| compound | space group | theory | ΔE_f [eV per atom] |
|---|---|---|---|
| hexagonal SrAg2Au3 | No. 191 | r²SCAN | -0.4 |
| triclinic C22H10N8PtS8 | No. 2 | r²SCAN+rVV10 | 0.2 |
| tetragonal RbKYb2P2 | No. 99 | r²SCAN+rVV10 | -1.0 |
| cubic Y2NiRh | No. 225 | r²SCAN | -0.6 |
| YPt3B | P21/m | r²SCAN | -0.9 |
| orthorhombic Rb2NaTaSe4 | No. 70 | r²SCAN+rVV10 | -1.2 |
| monoclinic C10H16CdN6NiO2 | No. 15 | r²SCAN+rVV10 | -0.1 |
| orthorhombic TiV2Ga3 | No. 65 | r²SCAN | -0.4 |
| ZnH2SBr2 | Cmc21 | r²SCAN+rVV10 | -0.5 |
| MnGaSi | I4/mmm | r²SCAN | -0.1 |
| orthorhombic Mn2Co | No. 62 | r²SCAN | -0.1 |
| monoclinic Gd4N2Se3 | No. 12 | r²SCAN | -2.0 |
| monoclinic C7H2NBr3 | No. 11 | r²SCAN+rVV10 | 0.2 |
| monoclinic BaFe2(P2O7)2 | No. 15 | r²SCAN+U | -2.5 |
| hexagonal Sr5Al5Ge | No. 187 | r²SCAN | -0.4 |
| hexagonal Zr6IrP2 | No. 189 | r²SCAN | -1.0 |
| trigonal Hf2NiPd3Al2 | No. 156 | r²SCAN | -0.8 |
| NaAgC2 | P4/mmm | r²SCAN | 0.4 |
| Zn2PaNpO8 | C2/m | r²SCAN | -2.6 |
| CaAu10Zn2 | Fmmm | r²SCAN | -0.3 |
| rhombohedral Sc2MgCo9 | No. 166 | r²SCAN | -0.1 |
| orthorhombic TiTaZn4 | No. 47 | r²SCAN | -0.1 |
| orthorhombic Ba3GaS4Cl | No. 62 | r²SCAN+rVV10 | -2.2 |
| tetragonal TaNbO4 | No. 109 | r²SCAN | -2.8 |
| tetragonal Co3Si | No. 140 | r²SCAN | -0.1 |
| monoclinic Pd2PtAu2 | No. 12 | r²SCAN | 0.0 |
| tetragonal Ba2Au3Zn4Ge | No. 115 | r²SCAN | -0.5 |
| Fr2ReF7 | C2/c | r²SCAN | -2.7 |
| tetragonal Ti2TaAg | No. 123 | r²SCAN | 0.0 |
| tetragonal LaMg8Al4 | No. 139 | r²SCAN | -0.1 |
| Mg3ZnSn2 | Ibam | r²SCAN | -0.1 |
| La5FePb3 | P63/mcm | r²SCAN | -0.5 |